DFT results

ZrSnSe2Te2 in #6 / BEEF-vdW / density of states within about 0.4 eV of the Fermi level 0.315 states/eV per atom